Calculated properties

- Mg2AlGa3O8 (Cm): PBEsol static dielectric constant 23.7
- La2MnO2 (I4/mmm): PET-OMat-S (machine-learned potential) (remark: not the ground state; doubtful: it relaxed to a cell whose proportions differ from the given one's by over 8%; without LO-TO splitting) highest phonon wavenumber at q = 0 (without LO–TO splitting) 387 cm-1
- Au2 Pt1 Y1 (I4/mmm): r²SCAN basal-plane resistivity scaling figure of merit (ρ_0λ) 15.01 10⁻¹⁶ Ω m², (ρλ)_c 15.67 10⁻¹⁶ Ω m²
- CsKIn2O2 (Cm), +1.2% shear strain between [001] and [010]: PBEsol lowest zone-centre optic mode frequency (negative when imaginary) 54.75 cm-1
- NbCoNiAl (F-43m): HSE06 (remark: doubtful) average volume per atom 13.4 Å^3/atom
- SnGe6C (Pm): GFN1-xTB (tight binding) average volume per atom 21.8 Å^3/atom
- Au4 La1 Sb1 (F-43m): r²SCAN formation energy from the elements -0.49 eV per atom
- MgTa2C (R-3m): MS0 electronic density of states near the Fermi level (within about 0.2 eV) 0.422 states/eV per atom, Fermi-surface average of v_F 3.071 10⁵ m/s
- Ga3 In1 P1 Sb3 (P3m1), uniaxial [1-100] strain of -1%: r²SCAN+rVV10 average volume per atom 27.6 Å^3/atom
- Au2 Cd1 Y1 (Fm-3m): PBEsol average volume per atom 20.1 Å^3/atom
- La1 Sb2 Se2 Y3 (Pm), (100) biaxial strain, ε = -0.5%: r²SCAN average volume per atom 28.0 Å^3/atom
- Br1 Cl4 Cs2 I1 Sn1 (I4mm): PBEsol+D3(BJ)-ATM (remark: doubtful) average high-frequency dielectric constant 3.727, orientationally averaged refractive index in the long-wavelength limit 1.931